DFT results

Task: estimate the r2SCAN meta-GGA result for VN in Fm-3m (in shear on (111) along [11-2], other stresses relaxed) (remark: in r2SCAN the structure is unstable, or nearly so, even before it's strained).
Answer: separation of the vanadium–nitrogen neighbours most extended by the load when sheared to 17.5% strain 2.133 angstrom, separation of the vanadium–nitrogen neighbours most extended by the load when sheared to 21% strain 2.156 angstrom, separation of the vanadium–nitrogen neighbours most extended by the load when sheared to 24.5% strain 2.182 angstrom, separation of the vanadium–nitrogen neighbours most extended by the load when sheared to 28% strain 2.211 angstrom, separation of the vanadium–nitrogen neighbours most extended by the load when sheared to 31.5% strain 2.243 angstrom and separation of the vanadium–nitrogen neighbours most extended by the load when sheared to 35% strain 2.277 angstrom